Simulation summary

| crystal | system | theory | remark | harmonic wavenumber (intensity-weighted mean) [cm-1] |
|---|---|---|---|---|
| α-quartz SiO2(0001) with 9.7 geminal silanols per nm² | band of the bend of OH bonded to Si (3 modes per cell) at the reacting site before the step O-H* + SiMe3(NMe2) → O-SiMe3* + HNMe2, 1.4 nm² cell | rev-vdW-DF2 | such values missed their lab check in r2SCAN+rVV10 | 1038 |